Simulation summary

amorphous InGaZnO₄ (a-InGaZnO₄), In atom (bonded to 5 O and 1 H; to 6 O without the defect; 2.19 Å from the defect) at interstitial H (charge -1; as H on metal; nearest metals In at 1.9 Å, In at 2.2 Å, Ga at 2.6 Å, Ga at 2.6 Å and Zn at 2.8 Å)
functional: r2SCAN
remark: not checked against measurements; a learned potential made the glass; usually not the lowest form at this charge; without the cell's charged background, about 0.2 eV higher per unit of positive charge; with the core hole its sign may differ
initial-state ΔBE(In 1s) vs. the In mean in the defect-free film: 0.16 eV
In 1s binding energy shift without final-state effects, relative to the same atom in the absence of the defect: 0.14 eV

amorphous In-Ga-Zn-O (In:Ga:Zn = 10:1:1), In atom (bonded to 5 O; 3.96 Å from the defect) at an O vacancy (charge +2; the missing O was bonded to 4 In; nearest metals In at 2.1 Å, In at 2.4 Å, In at 2.6 Å, In at 2.6 Å and Zn at 3.4 Å)
functional: r2SCAN
remark: not checked against measurements; a learned potential made the glass; without the cell's charged background, about 0.2 eV higher per unit of positive charge; with the core hole its sign may differ
initial-state ΔBE(In 1s) vs. the In mean in the defect-free film: -0.14 eV
In 1s binding energy shift without final-state effects, relative to the same atom in the absence of the defect: 0.04 eV

amorphous InGaO_x (In/Ga = 3/1), In atom (bonded to 6 O; to 5 O without the defect; 2.59 Å from the defect) at interstitial H (charge -1; as a hydroxyl; nearest metals Ga at 2.5 Å, In at 2.6 Å, In at 2.9 Å, Ga at 3.0 Å and In at 3.1 Å)
functional: r2SCAN
remark: not checked against measurements; a learned potential made the glass; metals trap two of the electrons, and in HSE06 such forms are almost never as stable as charge +1; without the cell's charged background, about 0.2 eV higher per unit of positive charge; with the core hole its sign may differ
initial-state ΔBE(In 1s) vs. the In mean in the defect-free film: -0.30 eV
In 1s binding energy shift without final-state effects, relative to the same atom in the absence of the defect: -0.14 eV

amorphous In-Ga-Zn-O (In:Ga:Zn = 2:1:1), In atom (neighbours O at 2.14, 2.14, 2.24, 2.27, 2.32 and 2.56 Å; nearest metal Ga at 3.10 Å; 1.98 Å from the defect) at an O vacancy (charge +2; the missing O was bonded to 1 In and 2 Ga; nearest metals In at 2.0 Å, Ga at 2.6 Å, Ga at 2.7 Å, Zn at 3.1 Å and Zn at 3.3 Å)
functional: r2SCAN
remark: not checked against measurements; a learned potential made the glass; without the cell's charged background, about 0.2 eV higher per unit of positive charge; with the core hole its sign may differ
initial-state ΔBE(In 1s) vs. the In mean in the defect-free film: 0.91 eV
In 1s binding energy shift without final-state effects, relative to the same atom in the absence of the defect: 0.62 eV